First-principles data

Within DFT-PBE, the (112̄0) surface of Ge₂SiC in P3m1 (slab thickness = 5.2 Å) (remark: doubtful) is found to have a work function of 4.83 eV.

Within DFT-PBE, the (010) surface of CoNiSi₂ in Pmc2₁ (slab thickness = 11.7 Å) is found to have a work function of 4.18 eV.

The (110) surface of TiTaAl₂ in Pmmm (slab thickness = 9.3 Å) was studied in DFT (r2SCAN), where its work function equals 4.56 eV.

The (111) surface of LuGa₃ in Pm3̄m (slab thickness = 12.0 Å) was studied in DFT (LDA) (remark: doubtful), where its work function equals 4.32 eV.

Within AM05, Se substituting for P (site 3 of 3) in a sheet of SiP (1 in 18) (remark: doubtful) is found to have a work function of 3.88 eV.

The (112̄0) surface of TaHgS₂ in R3̄m (slab thickness = 8.3 Å) was studied in DFT-PBEsol, where its work function equals 4.72 eV.

Within r2SCAN+rVV10, the (0001) surface of Nb₃Te₄ in P6₃/m (slab thickness = 3.6 Å) is found to have a work function of 4.28 eV.

A (001) film of FeSb2 (about 8 Å thick, with Ni for the outermost Fe) was studied in rVV10, where its work function equals 4.58 eV.

Within DFT-PBEsol, the (110) surface of RhNiAl₂ in P4/mmm (slab thickness = 8.3 Å) is found to have a work function of 4.83 eV.

The (110) surface of Hf6Al2CN in C2/m (12.7 Å film) was studied in DFT-PBE, where its work function equals 3.36 eV.

Within DFT (LDA), the (100) surface of PtNiAl₂ in I4/mmm (slab thickness = 6.2 Å) is found to have a work function of 4.88 eV.

The (101̄0) surface of PtZnSn₂ in P3̄m1 (slab thickness = 15.2 Å) was studied in DFT-PBE, where its work function equals 4.25 eV.